crystal & symmetry & theory & average nearest-neighbor distance around Al (CN = 13) [Å] \\
\hline
GaAlAuRh$_{2}$MnTi$_{2}$ & I2$_{1}$2$_{1}$2$_{1}$, #24 & r2SCAN & 2.772 \\